{"compound": "YRh2In", "space_group": "P4/mmm, No. 123", "method": "DFT (r2SCAN)", "spectral reflectance R(λ) at 450 nm [%]": 49, "spectral reflectance R(λ) at 550 nm [%]": 58, "spectral reflectance R(λ) at 633 nm [%]": 56, "spectral reflectance R(λ) at 650 nm [%]": 56}
{"compound": "LaScO3", "space_group": "R-3c", "method": "DFT (r2SCAN)", "m_h (∥ ab) [m0]": 1.5, "hole effective mass along c [m0]": 0.72}
{"compound": "YTaFe4", "space_group": "F-43m, No. 216", "method": "DFT (r2SCAN)", "net magnetic moment μ [μ_B/atom]": 1.23}
{"compound": "CaIr", "space_group": "P63/mmc, No. 194", "method": "DFT (r2SCAN)", "remark": "metallic, and in good metals electrons carry most of the heat", "K/μ": 2.22, "P-wave velocity V_P [km/s]": 4.13, "transverse acoustic velocity [km/s]": 2.19, "average acoustic velocity [km/s]": 2.45, "Debye temperature [K]": 252, "κ_min [W/(m·K)]": 0.57}
{"compound": "Sr3Rh4Pb13", "space_group": "Pm-3n", "method": "DFT (r2SCAN)", "volume-specific absorption cross-section σ_abs/V of a small sphere in H₂O (400–700 nm) [μm²/μm³]": 15, "volume-specific absorption cross-section σ_abs/V of a small sphere in H₂O (700–1350 nm) [μm²/μm³]": 4.3}
{"compound": "KCd(CO3)F", "space_group": "P-6c2, No. 188", "method": "DFT (r2SCAN)", "dE_g/dP [meV/GPa]": 19.7, "calculated band gap volume deformation potential [eV]": -0.99, "calculated volume deformation potential of the minimum direct band gap [eV]": -0.79, "bulk modulus under hydrostatic loading [GPa]": 50.4}
{"compound": "AuGa", "space_group": "I4/mcm, No. 140", "method": "DFT (r2SCAN)", "mean Bader effective charge Q_B of Au [e]": -0.64, "mean Bader effective charge Q_B of Ga [e]": 0.64}
{"compound": "BaSn2O3", "space_group": "C2, No. 5", "method": "DFT (r2SCAN)", "dE_g/dP [meV/GPa]": -18.7, "calculated band gap volume deformation potential [eV]": 0.74, "calculated volume deformation potential of the minimum direct band gap [eV]": 1.35, "bulk modulus under hydrostatic loading [GPa]": 39.6}
{"compound": "LaAu6Al4", "space_group": "P-6m2, No. 187", "method": "DFT (r2SCAN)", "spectral width of the hyperbolic regime [eV]": 0.00, "mean interband ε″ (800–2500 nm)": 44}
{"compound": "C18H24N4O8S2", "space_group": "P-1, No. 2", "method": "r2SCAN+rVV10", "formation energy from the elements [eV atom⁻¹]": -0.39}
{"compound": "Ca2ZrTiAs4", "space_group": "P2/m, No. 10", "method": "DFT (r2SCAN)", "shortest Ti–As bond length [Å]": 2.66, "shortest Zr–As bond length [Å]": 2.73, "shortest Ca–As bond length [Å]": 2.91}
{"compound": "Ba3Ho2Cu2PtO10", "space_group": "C2/m, No. 12", "method": "DFT (r2SCAN)", "K/μ": 2.10, "P-wave velocity V_P [km/s]": 4.97, "transverse acoustic velocity [km/s]": 2.68, "average acoustic velocity [km/s]": 2.99, "Debye temperature [K]": 367, "κ_min [W/(m·K)]": 0.98}
{"compound": "Na2ZnO2", "space_group": "P21/c, No. 14", "method": "DFT (r2SCAN)", "C11 [GPa]": 96.1, "C12 [GPa]": 42.0, "C13 [GPa]": 46.7, "C22 [GPa]": 131, "C23 [GPa]": 50.2, "C33 [GPa]": 110}
{"compound": "Ti4Ir3Zn", "space_group": "Fmmm", "method": "DFT (r2SCAN)", "occupation n_3d per Ti atom": 2.9, "E_F-referenced center of mass of the occupied Ti 3d partial DOS [eV]": -2.53, "occupation n_5d per Ir atom": 8.0, "E_F-referenced center of mass of the occupied Ir 5d partial DOS [eV]": -3.71, "occupation n_3d per Zn atom": 9.9, "E_F-referenced center of mass of the occupied Zn 3d partial DOS [eV]": -7.70}
{"compound": "KPrP4O12", "space_group": "C2/c, No. 15", "method": "r2SCAN shifted to the HSE06 gap", "n_b(589 nm)": 1.60, "n (λ = 589 nm, E at 10° to a)": 1.60, "refractive index at 589 nm for light polarized nearly perpendicular to the ab plane": 1.63}
{"compound": "La2TiP2N6", "space_group": "R-3m, No. 166", "method": "DFT (r2SCAN)", "V/N [Å³ per atom]": 12.7}
{"compound": "SrTiNiP2", "space_group": "I-4m2", "method": "DFT (r2SCAN)", "imaginary part of the interband dielectric function at 0.5 eV": 16, "imaginary part of the interband dielectric function at 0.75 eV": 13, "imaginary part of the interband dielectric function at 1 eV": 11, "imaginary part of the interband dielectric function at 1.25 eV": 13, "imaginary part of the interband dielectric function at 1.5 eV": 16, "imaginary part of the interband dielectric function at 2 eV": 11}
{"compound": "RhPd3Si2", "space_group": "Pmc21, No. 26", "method": "DFT (r2SCAN)", "V/N [Å³ per atom]": 13.9}
{"compound": "RbIBr4", "space_group": "C2/c, No. 15", "method": "hybrid DFT (HSE06)", "calculated band gap [eV]": 2.85}
{"compound": "Tl2CeSmS4", "space_group": "P2/m", "method": "r2SCAN+rVV10", "m_e* at 11° from c [m0]": 3.4, "effective mass of electrons along the crystallographic b axis [m0]": 3.6, "electron eff. mass (11° off the (100) normal) [m0]": 6.0}
{"compound": "Ac2O2(SO4)", "space_group": "C2/c", "method": "DFT (r2SCAN)", "hull distance [meV atom⁻¹]": 0.0, "cohesive energy per atom [eV atom⁻¹]": 5.96, "D_calc [g/cm3]": 7.13, "ΔE_f with SOC [eV atom⁻¹]": -2.948}
{"compound": "NiIr2", "space_group": "Immm, No. 71", "method": "DFT (r2SCAN)", "imaginary part of the interband dielectric function at 0.5 eV": 165, "imaginary part of the interband dielectric function at 0.75 eV": 120, "imaginary part of the interband dielectric function at 1 eV": 94, "imaginary part of the interband dielectric function at 1.25 eV": 67, "imaginary part of the interband dielectric function at 1.5 eV": 54, "imaginary part of the interband dielectric function at 2 eV": 39}
{"compound": "PbInNpCl6", "space_group": "P-31c, No. 163", "method": "hybrid DFT (HSE06)", "calculated direct gap E_g^dir [eV]": 3.44}
{"compound": "Ta6FeAs2", "space_group": "P-62m, No. 189", "method": "DFT (r2SCAN)", "Ta 5d partial density of states at the Fermi level per eV per Ta atom": 0.69, "Fe 3d partial density of states at the Fermi level per eV per Fe atom": 0.74, "As 4s partial density of states at the Fermi level per eV per As atom": 0.021, "As 4p partial density of states at the Fermi level per eV per As atom": 0.12}